Simulation summary

## TiHfSiGe (space group Cmm2, no. 35)
PET-OMAD-S (machine-learned potential) results
softest optical mode frequency at q = 0 (negative if unstable): -50.22 cm⁻¹